Simulation summary

Within r2SCAN meta-GGA, Ba2SrRuO6 [R-3] (remark: not the ground state) is found to have a volume of 16 Å³ per atom. Within GAM, VCrB<sub>2</sub> (vanadium chromium boride) [Amm2] (at 10 gigapascals) is found to have a volume of 8 Å³ per atom.